First-principles data

Compound  Space group  System  Method  Remark  Result
orthorhombic LiO3Ta  Cmcm  (010) slab, 15.1 Å film  GGA-PBEsol  -  mean distance to the nearest neighbour 1.881 Å; distance between the film's outermost nuclei 13.56 Å; shortest distance between two atoms 1.784 Å
orthorhombic ordered Hf0.5Zr0.5Ge  Pmmn  (100) slab, 6.0 Å film  GGA-PBE  -  mean distance to the nearest neighbour 2.743 Å; distance between the film's outermost nuclei 4.329 Å; shortest distance between two atoms 2.699 Å
ordered NiGe0.5Si0.5  -  (010) slab, about 12 Å thick (on the ordered crystal's own axes), with Sn for the outermost Ge  GGA-PBE  -  mean distance to the nearest neighbour 2.322 Å; height between the outermost atoms 10.34 Å; distance from a replaced site to the nearest atom of the rest of the film 2.616 Å
orthorhombic Ag2BaSe4Ti  I222  (001) slab, 8.4 Å film  GGA-PBEsol  -  mean distance to the nearest neighbour 2.549 Å; distance between the film's outermost nuclei 7.117 Å; shortest distance between two atoms 2.391 Å
monoclinic ordered InSe0.5S0.5  Pm  two-dimensional (2D) nanosheet, 1 layer  r2SCAN+D3(BJ)  -  mean distance to the nearest neighbour 2.555 Å; height between the outermost atoms 5.422 Å; lattice constant a 3.941 Å; lattice constant b 6.814 Å
Au3Pd2  -  (100) slab, about 8 Å thick ({211} on the underlying cubic axes), with Pt for the outermost Pd  GGA-PBEsol  -  mean distance to the nearest neighbour 2.734 Å; height between the outermost atoms 6.917 Å; distance from a replaced site to the nearest atom of the rest of the film 2.707 Å
Rb2CaHfSe4  C2/m  (010) surface, 4.0 Å film  GGA-PBEsol  -  mean distance to the nearest neighbour 2.806 Å; distance between the film's outermost nuclei 3.130 Å; shortest distance between two atoms 2.516 Å
orthorhombic O4SiTi  Pmn21  (100) slab, 4.2 Å film  GGA-PBEsol  -  mean distance to the nearest neighbour 1.708 Å; distance between the film's outermost nuclei 4.673 Å; shortest distance between two atoms 1.538 Å
rhombohedral GeP3  R-3m  (10-11) slab, 10.3 Å film  GGA-PBEsol  -  mean distance to the nearest neighbour 2.283 Å; distance between the film's outermost nuclei 7.812 Å; shortest distance between two atoms 2.215 Å
orthorhombic AuPdSn8  C222  (010) slab, 11.7 Å film  GGA-PBE  -  mean distance to the nearest neighbour 2.818 Å; distance between the film's outermost nuclei 8.664 Å; shortest distance between two atoms 2.781 Å
D023-ZrGa3  I4/mmm  (100) surface, 6.0 Å film  GGA-PBE  -  mean distance to the nearest neighbour 2.740 Å; distance between the film's outermost nuclei 4.505 Å; shortest distance between two atoms 2.660 Å
hexagonal PbSi  P63mc  (10-10) slab, 3.8 Å film  GGA-PBE  -  mean distance to the nearest neighbour 2.684 Å; distance between the film's outermost nuclei 2.097 Å; shortest distance between two atoms 2.684 Å
tetragonal CMnV  I-4m2  (100) slab, 3.9 Å film  GGA-PBEsol  doubtful  mean distance to the nearest neighbour 1.940 Å; distance between the film's outermost nuclei 2.501 Å; shortest distance between two atoms 1.864 Å
rhombohedral BiSbTe3  R3m  two-dimensional (2D) nanosheet, 1 layer  PBE+D3(BJ)  -  mean distance to the nearest neighbour 3.051 Å; height between the outermost atoms 7.500 Å; lattice constant a 4.290 Å
B20-type GeMn  -  (001) slab, 7.0 Å film  GGA-PBEsol  -  mean distance to the nearest neighbour 2.413 Å; distance between the film's outermost nuclei 5.625 Å; shortest distance between two atoms 2.380 Å
orthorhombic SSeSn  Imma  (110) slab, 5.3 Å film  r²SCAN  -  mean distance to the nearest neighbour 2.521 Å; distance between the film's outermost nuclei 3.252 Å; shortest distance between two atoms 2.466 Å